Calculated properties

Task: estimate the GGA-PBEsol result for FeB2 (#59).
Answer: shear modulus G 153 GPa and Young's modulus (Y) 391 GPa

Q: What does HSE06, with r2SCAN's spin-orbit correction give for PbGa2O5 (C2/c) (wavelength: 355, thickness: 2000, diameter: 80, bias: 5, gap: HSE06, bands: semilocal)?
A: The calculated absorber energy bandgap (E_g) in the photodiode is 2.41 eV.

Task: estimate the r²SCAN result for MgFeH3 (Pm-3m).
Answer: total magnetic moment per atom 0.20 Bohr magnetons per atom

Task: estimate the Boltzmann equation in PET-MAD, on a structure that the potential relaxed and DFT didn't result for CuScSe2 (#12) (temperature: 300).
Answer: isotropic average of the lattice thermal conductivity κ_l at 300 K from MLP-based BTE calculations 3.22 W/mK, κ_L along the highest-κ_L direction (BTE, MLIP, 300 K) 4.13 W/mK, smallest principal value of the MLIP-based BTE lattice thermal conductivity tensor at 300 K 2.40 W/mK, κ_ph anisotropy ratio (max/min, 300 K, MLFF + BTE) 1.72, orientation-averaged phonon thermal conductivity at 300 K excluding phonon-isotope scattering (BTE with MLIP force constants) 3.24 W/mK and mean ratio of phonon linewidth to phonon frequency at 300 K from the Boltzmann equation with MLIP force constants 2.90 %